Simulation summary

rhombohedral CoPd5 (space group R32), Co-site Mn (Mn_Co), substituted fraction x = 1/4 by PBEsol => lattice constant a 4.701 Å, lattice constant c 13.34 Å, mean distance from the doped site to its 12 nearest neighbours 2.730 Å, change in volume per atom 0.728 %
hexagonal WNi7 (space group P-6m2), neutral Ni vacancy (V_Ni) (site 3 of 3), calculated in a cell of 24 atoms by PBEsol (remark: doubtful: the average over energy may be far from the value at the Fermi level itself, and can even change the other way) => density of states within about 0.4 eV of the Fermi level 1.301 states/eV per atom
triclinic Pt5Cu6 (space group P1), neutral B at an interstitial site (B_i), in the platinum-rich limit, using a cell of 33 atoms by PET-OMAD-S (machine-learned potential) => formation energy 0.11 eV
Ca5PdAg4 (space group P4/mmm), (101) surface, 14.1 Å film by optB88-vdW => work function 3.28 eV